Computed values

Cd2SSe (R-3m)
functional: LDA
remark: doubtful
density of states within about 0.2 eV of the Fermi level: 0.166 states/eV per atom

MgFe6Ga6 (P6/mmm)
functional: LDA
remark: doubtful
magnetic moment: 0.82 μB per atom

Zn3SnSSe2Te (Pmm2)
functional: PBEsol
density: 6.324 g/cm³
mean distance to the nearest neighbour: 2.641 Å
lattice constant a: 3.858 Å
lattice constant b: 5.536 Å
lattice constant c: 7.774 Å
mean distance from the Zn site to its 6 nearest neighbours: 2.725 Å

ordered KCl0.5Br0.5 (R-3m)
functional: LAK
remark: doubtful: it includes the strain energy of another functional's geometry
energy relative to the C2/m order: -1.930 meV/atom

ordered Cd0.25Hg0.25Mg0.5Se (Pmm2), shear strain of +3% between the [010] and [100] directions
functional: PET-OMAD-S (machine-learned potential)
energy relative to the unstrained cell: 0.622 meV/atom
shear stress: 0.240 GPa

In2AlAs3 (I-4m2)
functional: PET-OMat-S (machine-learned potential)
lowest optical phonon at the zone centre (negative if imaginary): 52.52 cm⁻¹

ordered Si0.75Sn0.25 (P-4m2)
functional: HSE06@PBE
computed smallest direct gap: 1.040 eV

InGa2N3 (Cm), Cm ordering, 44% unlike pairs
functional: LDA
remark: doubtful: it includes the strain energy of another functional's geometry
energy relative to the Cm order with 50% unlike pairs: 20.73 meV/atom

BaLaBi2Sb2 (Cm)
functional: PBE
formation energy: -0.61 eV per atom

Sc3Hf2N3O4 (Immm)
functional: SevenNet-l3i5 (machine-learned potential)
formation energy: -2.20 eV per atom

ordered Cd0.5Zn0.5Ga2O4 (F-43m)
functional: GFN1-xTB (tight binding)
bulk modulus: 87 GPa

RuCo (Pm), -0.75% biaxial strain in the (001) plane
functional: PBEsol
volume: 11.8 Å³ per atom